## bare InP(110), surface In atom (bonded to 3 P, and to O of the adsorbate; 0.4 Å below the adsorbate-free surface's top heavy atom) beside intact adsorbed hexafluoroacetylacetone (enol), coverage 0.68 per nm²
r2SCAN ΔSCF on r2SCAN+rVV10 geometries results
remark: its lab check passed, but had no case like this; its calibration, in a metal, may not carry over
core-level In 3d5/2 binding energy (from the vacuum level of the adsorbate-free surface, calibrated to one measured line): 449.01 eV

## clean 4H-SiC (11-20), In atom (in CH3In; bonded to C, and to C and Si of the surface) of reacted InMe3 (split into CH3In (on C and Si), CH3 (on Si) and CH3 (on C)), adsorption density 0.93 nm⁻²
r2SCAN ΔSCF on r2SCAN+rVV10 geometries results
remark: its lab check passed, but had no case like this; its calibration, in a metal, may not carry over; other products may be lower
core-level In 3d5/2 binding energy (from the vacuum level of the adsorbate-free surface, calibrated to one measured line): 449.50 eV